Simulation summary

With rev-vdW-DF2, we obtain for the band of the scissor of NH2 bonded to Si (2 modes per cell) at the reacting site after the step N-H* + HfCl4 → N-HfCl3* + HCl on Si(100)-(2×1), with one NH2 and one H on each dimer, and every NH2 on the same side of the row (1.2 nm² cell) (remark: not checked against measurements; the product may have lower forms) an infrared intensity (per cell, field normal to the surface) of 18 km/mol.

Calculations on the gas-phase ion-pair formation e⁻ + GaMe3(AsH3) → GaMe2(AsH3)⁺ + CH3⁻ + e⁻ with r2SCAN-D4//ωB97X-D3(BJ) (remark: not checked against measurements) yield a thermochemical threshold energy at 0 K of 8.45 eV.

Calculations on diffusion of Ni-site Al via Ni vacancies in nickel (Ni) (path: the lowest for long-range travel) with DFT-PBEsol (remark: a rival form or path lies close; the same calculation in RPBE missed its lab check) yield a migration volume (positive if pressure raises the barrier) of 1.6 Å³, a slope of the migration barrier with tensile biaxial strain in the (111) plane (minimum over orientations) of -33 meV/%, a slope of the migration barrier with tensile biaxial strain in the (111) plane (maximum over orientations) of -32 meV/%, a slope of the migration barrier with tensile strain under uniaxial stress along [100] (minimum over orientations) of -89 meV/% and a slope of the migration barrier with tensile strain under uniaxial stress along [100] (maximum over orientations) of 43 meV/%.

Calculations on the etch step (*Ge)(*Si)SiCl2 + HCl(g) → (*Ge)SiCl3 + *SiH (HCl breaking the Si-Si back bond; once the site has reacted with 1 Cl2) on Si0.5Ge0.5(100)-(2×1), with one Cl on each dimer atom (1.22 nm² cell) with HSE06-D3(BJ)//r2SCAN+rVV10 (remark: r2SCAN+rVV10 missed its lab check on barriers; includes the strain of a crowded layer; one random arrangement of the alloy) yield an activation barrier (from the adsorbed state) of 1.65 eV, a transition-state energy (relative to the separated reactants) of 1.47 eV, a reverse barrier of 2.52 eV and an overall barrier (largest rise from any state to a later one) of 1.65 eV.

Calculations on the reaction Al(CH3CH(CH2)CH3)2(CH3CH(CH3)O)* → Al(CH3CH(CH2)CH3)(CH3CH(CH3)O)* + CH3CH(CH2)CH3* on Al-terminated Al3Ti(110) with optB88-vdW//rev-vdW-DF2 (remark: the same calculation in rev-vdW-DF2 missed its lab check; no saddle, as the path falls straight to the products) yield an energy of the proposed path's top above the adsorbed reactant of 0.03 eV and an energy of the proposed path's top relative to the gas-phase reactant of -2.08 eV.

Calculations on ZnO (P63mc) with In on 1.39% of the Zn sites (5.9×10²⁰ cm⁻³) (periodic array of neutral dopants, at the undoped r2SCAN lattice, no spin-orbit coupling) with TASK on r2SCAN geometries (remark: not checked against measurements) yield a dopant scattering potential for electrons (rms matrix element times cell volume, between states 0.40 Å⁻¹ apart and 0.54 eV from the band edge) of 180 eV Å³.

Calculations on an O self-interstitial in monoclinic IGZO (InGaZnO4) [P2/m] (with its cations ordered, in its lowest form at each charge) with DD-r2SCAN (remark: not checked against measurements) yield a transition level above valence band (+1/0) of 1.24 eV, a pressure coefficient of the transition level's height above the valence band (+1/0) of -21 meV/GPa and a pressure coefficient of the transition level's depth below the conduction band (+1/0) of 44 meV/GPa.

With transition-state theory on ωB97M-V//r2SCAN+rVV10, we obtain for the reaction Mo(CO)6 → Mo(CO)5* + CO at a full inhibitor layer of butanoic acid (bound by nPrCOOH + OH* → C4H7O2* + H2O; 4.5 per nm²), less one molecule per cell, on a-Al2O3 with a surface OH coverage of 7.2 per nm² (1.11 nm² cell, gas at 10 Pa) (remark: not checked against measurements; an unconfirmed saddle; one patch of a glass that a learned potential made; the reference layer relaxed to a lower form; the slab has a lower form; with estimated vibrations) a log10 of the net rate per site in s⁻¹, ignoring competing reactions (150 °C) of -13.7, a log10 of the net rate per site in s⁻¹, ignoring competing reactions (250 °C) of -11.3 and a log10 of the net rate per site in s⁻¹, ignoring competing reactions (350 °C) of -9.6.

With PBE0-D3(BJ)//ωB97X-D3(BJ), we obtain for H⁻ formation via the gas-phase ion-pair process NH + e → H⁻ + N⁺ + e (remark: not checked against measurements) a thermochemical threshold energy at 0 K of 17.58 eV.

Calculations on a Cl atom (bonded to Ta of the surface) of reacted ClF3 (split into Cl (on Ta) and 3 × F (on Ta)) on structurally distorted (100)-oriented cubic TaN with a bare surface (coverage 0.65 per nm²) with PBEsol ΔSCF on r2SCAN+rVV10 geometries (remark: its lab check passed, but had no case like this; the thin slab distorts; the surface is metastable, as it has a lower form; the slab is probably too thin, so it may be 0.4 eV off; other products may be lower) yield a core-level Cl 2p3/2 binding energy (from the Fermi level, calibrated to one measured line) of 198.28 eV.

Calculations on the gas-phase dissociation Lu(OH)⁺ → Lu + OH⁺ with ωB97M-V//ωB97X-D3(BJ) (remark: not checked against measurements; an atom's spin-orbit lowering may be too small) yield a dissociation energy at 0 K of 12.21 eV.

Calculations on an In atom (bonded to 6 O; to 5 O without the defect; 3.83 Å from the defect) at an O vacancy (charge 0; the missing O was bonded to 3 In; nearest metals In at 1.5 Å, In at 2.0 Å, In at 2.3 Å, In at 3.4 Å and In at 3.6 Å) in am-In2O3 with LAK on r2SCAN geometries (remark: such values missed their lab check, which had only other elements; a learned potential made the glass; it may ionize in a larger cell) yield a quadrupole coupling C_Q of ¹¹⁵In of -189 MHz.

With rev-vdW-DF2, we obtain for the SiBr* + H* → HBr* + Si* step on the Si-terminated (10-12) facet of TaSi2 (remark: this method missed its lab check; the surface itself rearranges; an earlier saddle may be higher) an activation barrier from the separately adsorbed reactants of 1.75 eV.

With TASK on r2SCAN geometries, we obtain for R3m InGaZnO4 with 25% of the In atoms replaced by Lu (3.1×10²¹ cm⁻³) (crystal with Ga and Zn in separate layers, periodic array of neutral dopants, at the undoped r2SCAN lattice, no spin-orbit coupling) (remark: not checked against measurements) a band velocity relative to the undoped band's (corrected for the array's band folding, conduction band, at the level that one electron per dopant would reach) of 0.99, a spectral weight kept by the unfolded band (conduction band, at the level that one electron per dopant would reach) of 95 %, a share of the band on Lu (conduction band, at the level that one electron per dopant would reach) of 1.7 % and a share of the band on the replaced atom before doping (conduction band, at the level that one electron per dopant would reach) of 5.8 %.

With rev-vdW-DF2, we obtain for CH3CHCHC(ads) → CH2CHCHC(ads) + H(ads) on the Rh(111) surface (remark: this method missed its lab check) an activation barrier from the adsorbed reactant of 0.42 eV.

Calculations on Pca2₁ Hf0.5Zr0.5O2 with 3.12% Ba on cation sites, compensated by vacancies on 1.56% of O sites ((001) film at +1% biaxial strain, one quasi-random Zr16Hf15BaO63 cell) with HSE06 on r2SCAN+rVV10 geometries (remark: not checked against measurements) yield a calculated band gap (counting any defect levels) of 5.32 eV.